Hf₂MnCo (P4/mmm), (001) surface, top layer Mn, then Hf by r²SCAN → electron work function 3.54 eV
HgCd₂Te₂Se (Cmc2₁), Se vacancy (V_{Se}) by DD-RSH-CAM → charge-state transition level (+2/0) referenced to the VBM 0.71 eV, charge-state transition level (+2/0) under the CBM 0.63 eV
Bi6TeO12 (R-3), C on O's site, site 18f at 0.04 0.17 0.88 by r²SCAN+rVV10 with HSE06 band edges (remark: further charges may be stable) → no. of unpaired electrons for defect charge +2 0.00, no. of unpaired electrons for defect charge +1 1, no. of unpaired electrons for defect charge -2 0.00
AlAs, Ni diffusing interstitially, q = 0 by HSE → 3D migration barrier 0.48 eV
Sb₂TeSe₂ (R3̄m), Te vacancy (V_{Te}), in the growth limit that most favours this defect by r²SCAN+rVV10 with HSE06 band edges (remark: further charges may be stable) → midgap formation energy 1.06 eV
α-PbO2-type GeO₂, substitutional Al impurity at the Ge site (Al_{Ge}) by r²SCAN with HSE06 band edges (remark: further charges may be stable) → no. of unpaired electrons for defect charge 0 1, no. of unpaired electrons for defect charge -1 0.00
YRuO₃ (Pnma) by r²SCAN → ΔHf -2.44 eV/atom
3R β-CuSCN (R3m), Cl on S's site, in equilibrium with the phases into which the crystal would decompose by r²SCAN with HSE06 band edges → E_form at the VBM (q = +1) 1.80 eV, E_form at the VBM (q = 0) 1.13 eV, E_form at the VBM (q = -1) 1.89 eV